Task: estimate the SevenNet-0 (machine-learned potential) result for half-Heusler NiScSb.
Answer: Voigt–Reuss–Hill shear modulus 31.24 GPa, Hill-averaged Young's modulus 84.60 GPa, second-order elastic constant C11 141.4 GPa, second-order elastic constant C12 74.05 GPa, second-order elastic constant C44 29.70 GPa and ν_VRH 0.354

Q: What does DFT-HSE06 give for Fe2CrCSn [P4/mmm] (remark: doubtful)?
A: The Voigt–Reuss–Hill shear modulus is 32.84 GPa, the Hill-averaged Young's modulus is 86.02 GPa, the second-order elastic constant C11 is 153.4 GPa, the second-order elastic constant C12 is 58.75 GPa, the second-order elastic constant C13 is 26.49 GPa and the second-order elastic constant C33 is 150.4 GPa.

Task: estimate the SevenNet-l3i5 (machine-learned potential) result for CoLi2Sr2O2Se2 [I4/mmm] (remark: doubtful: it relaxed to a cell whose proportions differ from the given one's by over 8%).
Answer: Voigt–Reuss–Hill shear modulus 33.10 GPa, Hill-averaged Young's modulus 84.83 GPa, second-order elastic constant C11 121.9 GPa, second-order elastic constant C12 61.10 GPa, second-order elastic constant C13 41.60 GPa and second-order elastic constant C33 75.54 GPa

Q: What does PET-OMat-S (machine-learned potential) give for Ru3CoPt2Ni2 [Pmmm]?
A: The Voigt–Reuss–Hill shear modulus is 109.6 GPa, the Hill-averaged Young's modulus is 283.5 GPa, the ν_VRH is 0.294, the vL (polycrystal) is 5.237 km s⁻¹, the polycrystalline shear wave velocity is 2.830 km s⁻¹ and the Debye characteristic temperature from elastic data is 398.0 K.

Q: What does DFT-r2SCAN give for MgY2SiO6 [R-3]?
A: The Voigt–Reuss–Hill shear modulus is 90.15 GPa, the Hill-averaged Young's modulus is 232.7 GPa, the second-order elastic constant C11 is 342.2 GPa, the second-order elastic constant C12 is 133.7 GPa and the second-order elastic constant C13 is 88.99 GPa.

Task: estimate the rigid-ion Morse (force field) result for Ca3BaGe4O12 [Pm] (remark: doubtful).
Answer: Voigt–Reuss–Hill shear modulus 111.8 GPa, Hill-averaged Young's modulus 284.0 GPa, ν_VRH 0.270, vL (polycrystal) 7.936 km s⁻¹, polycrystalline shear wave velocity 4.454 km s⁻¹ and Debye characteristic temperature from elastic data 665.5 K

Q: What does PET-MAD-S 1.6 (machine-learned potential) give for MgZn5S6 [C222] (on the lattice of MgCd5S6)?
A: The Voigt–Reuss–Hill shear modulus is 25.17 GPa, the Hill-averaged Young's modulus is 56.64 GPa, the ν_VRH is 0.125, the vL (polycrystal) is 4.408 km s⁻¹, the polycrystalline shear wave velocity is 2.885 km s⁻¹ and the Debye characteristic temperature from elastic data is 322.4 K.

Task: estimate the SevenNet-0 (machine-learned potential) result for MgZr3Ir2NiZn2 [Amm2] (remark: doubtful: it relaxed to a cell whose proportions differ from the given one's by over 8%).
Answer: Voigt–Reuss–Hill shear modulus 22.04 GPa, Hill-averaged Young's modulus 62.45 GPa, ν_VRH 0.417, vL (polycrystal) 4.085 km s⁻¹, polycrystalline shear wave velocity 1.542 km s⁻¹ and Debye characteristic temperature from elastic data 201.2 K

Q: What does PET-MAD-S 1.6 (machine-learned potential) give for KRb5Ag2Br4 [C2/m]?
A: The Voigt–Reuss–Hill shear modulus is 5.76 GPa, the Hill-averaged Young's modulus is 14.57 GPa, the ν_VRH is 0.264, the vL (polycrystal) is 2.342 km s⁻¹, the polycrystalline shear wave velocity is 1.326 km s⁻¹ and the Debye characteristic temperature from elastic data is 126.0 K.

Task: estimate the SevenNet-0 (machine-learned potential) result for Ni12CoMn3 [P4/mmm].
Answer: Voigt–Reuss–Hill shear modulus 60.77 GPa, Hill-averaged Young's modulus 163.7 GPa, second-order elastic constant C11 240.0 GPa, second-order elastic constant C12 150.0 GPa, second-order elastic constant C13 150.2 GPa and second-order elastic constant C33 227.8 GPa

Q: What does MACE-MPA-0 (machine-learned potential) give for In2CO [R-3m]?
A: The Voigt–Reuss–Hill shear modulus is 26.29 GPa, the Hill-averaged Young's modulus is 73.27 GPa, the second-order elastic constant C11 is 159.8 GPa, the second-order elastic constant C12 is 92.51 GPa, the second-order elastic constant C13 is 78.77 GPa and the second-order elastic constant C33 is 219.6 GPa.

Q: What does rVV10 give for C6Br4F8N2O6 [P-1]?
A: The Voigt–Reuss–Hill shear modulus is 3.22 GPa, the Hill-averaged Young's modulus is 8.65 GPa and the ν_VRH is 0.343.

Task: estimate the Stillinger-Weber (force field) result for cadmium monosulfide [R3m].
Answer: Voigt–Reuss–Hill shear modulus 41.70 GPa, Hill-averaged Young's modulus 101.9 GPa, second-order elastic constant C11 118.8 GPa, second-order elastic constant C12 34.35 GPa, second-order elastic constant C13 30.00 GPa and second-order elastic constant C33 123.2 GPa
When CdS (P63mc) is measured, the Young's modulus is 45 GPa. When CdS (hexagonal, P63mc) is measured, the shear modulus is 15 GPa (polycrystal, 293 K).

Task: estimate the PET-OMat-S (machine-learned potential) result for Mo6RuNb [P4/mmm].
Answer: Voigt–Reuss–Hill shear modulus 97.97 GPa, Hill-averaged Young's modulus 258.5 GPa, second-order elastic constant C11 365.8 GPa, second-order elastic constant C12 188.2 GPa, second-order elastic constant C13 163.3 GPa and second-order elastic constant C33 384.7 GPa

Q: What does rVV10 give for PSiF7 [P-1]?
A: The Voigt–Reuss–Hill shear modulus is 6.02 GPa, the Hill-averaged Young's modulus is 15.19 GPa and the ν_VRH is 0.261.

Q: What does PET-MAD-S 1.6 (machine-learned potential) give for InTlF6 [R-3]?
A: The Voigt–Reuss–Hill shear modulus is 17.74 GPa, the Hill-averaged Young's modulus is 43.88 GPa, the second-order elastic constant C11 is 43.08 GPa, the second-order elastic constant C12 is 6.59 GPa, the second-order elastic constant C13 is 27.85 GPa and the second-order elastic constant C33 is 68.05 GPa.

Task: estimate the MACE-MPA-0 (machine-learned potential) result for ZnBa3O4 [R-3c].
Answer: Voigt–Reuss–Hill shear modulus 31.76 GPa, Hill-averaged Young's modulus 82.45 GPa, second-order elastic constant C11 128.6 GPa, second-order elastic constant C12 54.62 GPa, second-order elastic constant C13 44.13 GPa and second-order elastic constant C33 85.56 GPa

Q: What does PET-OMat-S+D3(BJ) (machine-learned potential) give for KAuTeSe2 [C2/c]?
A: The Voigt–Reuss–Hill shear modulus is 8.51 GPa, the Hill-averaged Young's modulus is 22.96 GPa, the ν_VRH is 0.348, the vL (polycrystal) is 2.458 km s⁻¹, the polycrystalline shear wave velocity is 1.185 km s⁻¹ and the Debye characteristic temperature from elastic data is 129.7 K.

Q: What does PET-OMAD-S (machine-learned potential) give for Al2CaTe4 [P-42m]?
A: The Voigt–Reuss–Hill shear modulus is 5.20 GPa, the Hill-averaged Young's modulus is 14.58 GPa, the second-order elastic constant C11 is 37.12 GPa, the second-order elastic constant C12 is 32.88 GPa, the second-order elastic constant C13 is 16.68 GPa and the second-order elastic constant C33 is 27.44 GPa.

Task: estimate the PET-OMat-S (machine-learned potential) result for AlFe8 [I4/mmm].
Answer: Voigt–Reuss–Hill shear modulus 77.94 GPa, Hill-averaged Young's modulus 196.3 GPa, second-order elastic constant C11 202.9 GPa, second-order elastic constant C12 108.4 GPa, second-order elastic constant C13 100.5 GPa and second-order elastic constant C33 199.3 GPa

Task: estimate the SevenNet-l3i5 (machine-learned potential) result for FeAsP [P2/m].
Answer: Voigt–Reuss–Hill shear modulus 62.43 GPa, Hill-averaged Young's modulus 166.0 GPa, ν_VRH 0.330, vL (polycrystal) 6.191 km s⁻¹, polycrystalline shear wave velocity 3.121 km s⁻¹ and Debye characteristic temperature from elastic data 432.6 K

Task: estimate the PET-OMat-S (machine-learned potential) result for Ni3Co3V2 [Pmmm].
Answer: Voigt–Reuss–Hill shear modulus 116.0 GPa, Hill-averaged Young's modulus 294.9 GPa, ν_VRH 0.271, vL (polycrystal) 6.562 km s⁻¹, polycrystalline shear wave velocity 3.676 km s⁻¹ and Debye characteristic temperature from elastic data 547.8 K

Q: What does PET-OMat-S+D3(BJ) (machine-learned potential) give for Al3Se2S [P3m1] (under 3 GPa pressure)?
A: The Voigt–Reuss–Hill shear modulus is 26.59 GPa, the Hill-averaged Young's modulus is 68.90 GPa, the second-order elastic constant C11 is 114.0 GPa, the second-order elastic constant C12 is 40.87 GPa, the second-order elastic constant C13 is 29.78 GPa and the second-order elastic constant C33 is 84.58 GPa.

Task: estimate the PET-OMat-S (machine-learned potential) result for Zn2Au2Pd [R-3m].
Answer: Voigt–Reuss–Hill shear modulus 28.22 GPa, Hill-averaged Young's modulus 78.62 GPa, second-order elastic constant C11 196.5 GPa, second-order elastic constant C12 114.2 GPa, second-order elastic constant C13 92.66 GPa and second-order elastic constant C33 139.3 GPa

Q: What does MACE-MPA-0 (machine-learned potential) give for AuMgSrSi2 [I-4m2]?
A: The Voigt–Reuss–Hill shear modulus is 42.50 GPa, the Hill-averaged Young's modulus is 105.3 GPa, the second-order elastic constant C11 is 125.2 GPa, the second-order elastic constant C12 is 26.23 GPa, the second-order elastic constant C13 is 43.56 GPa and the second-order elastic constant C33 is 131.1 GPa.

Task: estimate the PET-OMat-S (machine-learned potential) result for Al3Ir3Si [R-3m].
Answer: Voigt–Reuss–Hill shear modulus 60.19 GPa, Hill-averaged Young's modulus 163.1 GPa, second-order elastic constant C11 299.8 GPa, second-order elastic constant C12 153.6 GPa, second-order elastic constant C13 116.7 GPa and second-order elastic constant C33 308.1 GPa

Task: estimate the PET-OMat-S (machine-learned potential) result for Cu5Ni6Co [Immm].
Answer: Voigt–Reuss–Hill shear modulus 72.46 GPa, Hill-averaged Young's modulus 191.6 GPa, ν_VRH 0.322, vL (polycrystal) 5.519 km s⁻¹, polycrystalline shear wave velocity 2.829 km s⁻¹ and Debye characteristic temperature from elastic data 422.4 K

Task: estimate the PET-OMat-S (machine-learned potential) result for YLa6Se8 [Fm-3m].
Answer: Voigt–Reuss–Hill shear modulus 29.61 GPa, Hill-averaged Young's modulus 75.88 GPa, second-order elastic constant C11 139.3 GPa, second-order elastic constant C12 17.18 GPa, second-order elastic constant C44 17.39 GPa and ν_VRH 0.281

Task: estimate the PET-OMAD-S (machine-learned potential) result for Ga2Au2Pd3 [C2/m].
Answer: Voigt–Reuss–Hill shear modulus 24.67 GPa, Hill-averaged Young's modulus 69.95 GPa, ν_VRH 0.418, vL (polycrystal) 3.668 km s⁻¹, polycrystalline shear wave velocity 1.377 km s⁻¹ and Debye characteristic temperature from elastic data 186.4 K

Task: estimate the SevenNet-0 (machine-learned potential) result for Cs3SeO4F [I4/mcm].
Answer: Voigt–Reuss–Hill shear modulus 9.73 GPa, Hill-averaged Young's modulus 25.11 GPa, second-order elastic constant C11 29.26 GPa, second-order elastic constant C12 12.61 GPa, second-order elastic constant C13 15.99 GPa and second-order elastic constant C33 33.89 GPa

Task: estimate the SevenNet-l3i5 (machine-learned potential) result for CdLi2SiSe3Te [Cm] (under 0.5 GPa pressure).
Answer: Voigt–Reuss–Hill shear modulus 11.91 GPa, Hill-averaged Young's modulus 31.93 GPa, ν_VRH 0.341, vL (polycrystal) 3.436 km s⁻¹, polycrystalline shear wave velocity 1.688 km s⁻¹ and Debye characteristic temperature from elastic data 191.1 K

Task: estimate the MACE-MPA-0 (machine-learned potential) result for WTiCSi [R3m].
Answer: Voigt–Reuss–Hill shear modulus 76.49 GPa, Hill-averaged Young's modulus 201.9 GPa, second-order elastic constant C11 330.6 GPa, second-order elastic constant C12 147.6 GPa, second-order elastic constant C13 119.4 GPa and second-order elastic constant C33 263.7 GPa